Computed values

formula & symmetry & system & method & remark & vacuum work function [eV] \\
\hline
SrCuRhSb2 & P4/nmm & (100) surface, 4.5 Å film & WC & - & 3.35 \\
RhV(100) surface & Cmmm & 8.6 Å film & DFT (r2SCAN) & - & 4.56 \\
Al2InZn2(100) surface & I4/mmm & 7.9 Å film & DFT (r2SCAN) & - & 4.48 \\
Ca2MgAu & P4/mmm & (110) surface, 7.6 Å film & sX-LDA & - & 2.96 \\
MoW5Nb4(101) surface & P4/mmm & 12.5 Å film & optPBE-vdW & - & 3.89 \\
ZnAuPdMg(110) surface & F-43m & 13.3 Å film & rMS-RPBEl & - & 4.23 \\
Co2MnTa(110) surface & Fm-3m & 6.2 Å film & HISS & doubtful: the result may owe much to the strain of another method's geometry & 4.76 \\
ReWS2Se2 & Cm & freestanding sheet, 1 layer & rev-vdW-DF2 & doubtful & 4.45 \\
Rh3Mn2Sb(10-10) surface & P-3m1 & 11.3 Å film & DFT (r2SCAN) & - & 4.18 \\
Hf6VAs2 & P-62m & (10-10) surface, 19.1 Å film & HISS & - & 3.53 \\
ZnNiTi4(110) surface & P4/mmm & 6.3 Å film & DFT (PBEsol) & - & 4.09 \\
Ti2Pd2Ag & P4/mbm & (100) surface, 14.8 Å film & hybrid DFT (HSE06) & - & 3.94 \\